{"formula": "Ba3Sr", "sg": "Fm-3m", "case": "(110) surface, 10.3 Å film", "xc": "GGA-PBE", "density of electronic states g(E) within roughly 0.2 eV on either side of the Fermi level [states/eV per atom]": 1.334}
{"formula": "AuAg3", "sg": "P63/mmc", "case": "(0001) surface, 7.2 Å film", "xc": "PW91", "remark": "doubtful", "density of electronic states g(E) within roughly 0.2 eV on either side of the Fermi level [states/eV per atom]": 0.476}
{"formula": "Ruddlesden-Popper FeO₄Sr₂", "xc": "GGA-PBE", "remark": "doubtful", "density of electronic states g(E) within roughly 0.2 eV on either side of the Fermi level [states/eV per atom]": 0.284, "degree of spin polarisation around EF [%]": -50.19}
{"formula": "intermetallic NiAuSn₂ (101̄0) surface", "sg": "P3̄m1, #164", "case": "10.9 Å film", "xc": "GGA-PBE", "density of electronic states g(E) within roughly 0.2 eV on either side of the Fermi level [states/eV per atom]": 0.610}
{"formula": "intermetallic Pt₂Al₃", "case": "(101̄0)-oriented film, about 11 Å thick, with Si for the outermost Al", "xc": "GGA-PBEsol", "density of electronic states g(E) within roughly 0.2 eV on either side of the Fermi level [states/eV per atom]": 0.324}
{"formula": "strontium subnitride (Sr₂N)", "sg": "R3̄m, #166", "case": "(112̄0) facet, 9.5 Å film", "xc": "GGA-PBE", "density of electronic states g(E) within roughly 0.2 eV on either side of the Fermi level [states/eV per atom]": 0.394}
{"formula": "Ag3Sn", "case": "(100) film, about 7 Å thick, with Pd for the outermost Ag", "xc": "GGA-PBE", "remark": "doubtful", "density of electronic states g(E) within roughly 0.2 eV on either side of the Fermi level [states/eV per atom]": 0.383}
{"formula": "MoPt2", "sg": "Immm", "case": "(001) surface, 12.4 Å film", "xc": "optB88-vdW", "density of electronic states g(E) within roughly 0.2 eV on either side of the Fermi level [states/eV per atom]": 0.844}